Calculated properties

monoclinic HfO2 (space group P21/c), vacancy of O next to a vacancy of O, charge +1, spin 1/2, on the O site with 4 Hf at a mean 2.20 Å and the O site with 3 Hf at a mean 2.08 Å, about C1 symmetry, nucleus: O with 3 Hf at 2.05 to 2.10 Å, 3.64 Å from the atom with the most spin by r2SCAN on HSE06 geometries (remark: in a test radical the isotropic part was over 25% off the all-electron value) → ¹⁷O Fermi contact term -8.97 MHz, anisotropic part b of the ¹⁷O hyperfine interaction (A∥ = a_iso + 2b) -2.78 MHz
alpha-quartz SiO2 (space group P3221), N on O's site, charge +1, spin 1, about C1 symmetry, nucleus: O with 2 Si at 1.58 to 1.64 Å, 2.69 Å from the atom with the most spin by r2SCAN on HSE06 geometries (remark: HSE06, which gave the structure, may spread the hole too far; in a test radical the isotropic part was over 25% off the all-electron value) → ¹⁷O Fermi contact term -1.20 MHz, anisotropic part b of the ¹⁷O hyperfine interaction (A∥ = a_iso + 2b) -3.08 MHz
α-Al2O3 (space group R-3c), vacancy of Al, charge +1, spin 1, about C1 symmetry, nucleus: O with 4 Al at 1.86 to 1.99 Å, 2.3 Å from the atom with the most spin by PBEsol on HSE06 geometries (remark: the state is in doubt) → ¹⁷O Fermi contact term -8.85 MHz, anisotropic part b of the ¹⁷O hyperfine interaction (A∥ = a_iso + 2b) -10.9 MHz, ¹⁷O nuclear quadrupole coupling e²Qq/h 2.85 MHz, net spin within the atom's Voronoi cell 0.131 electrons